First-principles data

When 3-layer WSe<sub>2</sub> with AbA BcB CaC stacking (stacking written from the bottom layer up, anion sites capitalized) is calculated with rev-vdW-DF2 (remark: not checked against measurements), the Δz between the facing atomic planes of layers 1 and 2 (bottom layer = 1) is 3.184 angstrom and the Δz between the facing atomic planes of layers 2 and 3 (bottom layer = 1) is 3.184 angstrom. We ran DFT-LDA on a 5-layer stack of WS2 in AbA BcB AbA BcB CaC stacking (stacking written from the bottom layer up, anion sites capitalized) (remark: not checked against measurements) and found that its Δz between the facing atomic planes of layers 1 and 2 (bottom layer = 1) is 2.936 angstrom, its Δz between the facing atomic planes of layers 2 and 3 (bottom layer = 1) is 2.944 angstrom, its Δz between the facing atomic planes of layers 3 and 4 (bottom layer = 1) is 2.944 angstrom and its Δz between the facing atomic planes of layers 4 and 5 (bottom layer = 1) is 2.937 angstrom. When a 5-layer stack of BN in Ab Bc Ca Bc Ab stacking (stacking written from the bottom layer up, anion sites capitalized) is calculated with DFT-LDA (remark: not checked against measurements), the Δz between the facing atomic planes of layers 1 and 2 (bottom layer = 1) is 3.228 angstrom, the Δz between the facing atomic planes of layers 2 and 3 (bottom layer = 1) is 3.232 angstrom, the Δz between the facing atomic planes of layers 3 and 4 (bottom layer = 1) is 3.232 angstrom and the Δz between the facing atomic planes of layers 4 and 5 (bottom layer = 1) is 3.228 angstrom. We ran DFT-LDA on a MoSe<sub>2</sub>/WSe<sub>2</sub>/MoSe<sub>2</sub> trilayer with AbA CaC AcA stacking (bottom to top) (registry given bottom first, anions in caps, strained to a shared lattice constant a) (remark: not checked against measurements) and found that its Δz between the facing atomic planes of layers 1 and 2 (bottom layer = 1) is 3.062 angstrom and its Δz between the facing atomic planes of layers 2 and 3 (bottom layer = 1) is 3.058 angstrom. We ran rev-vdW-DF2 on an 8-layer stack of H-MoTe2 in AbA BcB CaC AbA BcB CaC AbA BcB stacking (stacking written from the bottom layer up, anion sites capitalized) (remark: not checked against measurements) and found that its Δz between the facing atomic planes of layers 1 and 2 (bottom layer = 1) is 3.442 angstrom, its Δz between the facing atomic planes of layers 2 and 3 (bottom layer = 1) is 3.448 angstrom, its Δz between the facing atomic planes of layers 3 and 4 (bottom layer = 1) is 3.450 angstrom, its Δz between the facing atomic planes of layers 4 and 5 (bottom layer = 1) is 3.451 angstrom, its Δz between the facing atomic planes of layers 5 and 6 (bottom layer = 1) is 3.450 angstrom and its Δz between the facing atomic planes of layers 6 and 7 (bottom layer = 1) is 3.448 angstrom. When a 5-layer stack of MoS2 in AbA BcB AbA BcB CaC stacking (sites lettered from the bottom, anions in capitals) is calculated with optB86b-vdW (remark: not checked against measurements), the Δz between the facing atomic planes of layers 1 and 2 (bottom layer = 1) is 3.034 angstrom, the Δz between the facing atomic planes of layers 2 and 3 (bottom layer = 1) is 3.034 angstrom, the Δz between the facing atomic planes of layers 3 and 4 (bottom layer = 1) is 3.033 angstrom and the Δz between the facing atomic planes of layers 4 and 5 (bottom layer = 1) is 3.034 angstrom.